Crystal & Space group & Theory & Remark & ΔE_f [eV/atom] \\
\hline
V₄CaRb₂O₁₂ & I4̄ & PBE+U & - & -2.5 \\
NaCl-type scandium bismuthide & - & PET-MAD-S 1.6 (machine-learned potential) & - & -0.9 \\
Tl₂Ba & P6₃/mmc & PBEsol & - & -0.4 \\
SiCO₄ & P2₁ & PBEsol & - & -1.8 \\
tantalum tetratelluride (TaTe₄) & P4/mcc & PBEsol & - & -0.3 \\
Ti₂HfN₃ & C2/m & PBE & - & -1.8 \\
PdFeTiSi₂ & I4̄m2 & PBEsol & doubtful: it includes the strain energy of another functional's geometry & -0.5 \\
Zr₃Hf₂N₅ & I4/mmm & PBEsol & - & -2.0 \\
AlInFe₂Sc₄ & Pmmm & PBE & - & -0.3 \\
PdPtCs₄ & R3̄m & PBEsol & - & 0.1 \\
L12 Fe3Ga & Pm-3m & PBEsol & - & -0.1 \\
RuBi₂PbO₆ & Pmm2 & SevenNet-0 (machine-learned potential) & doubtful: it relaxed to a cell whose proportions differ from the given one's by over 8% & -1.0 \\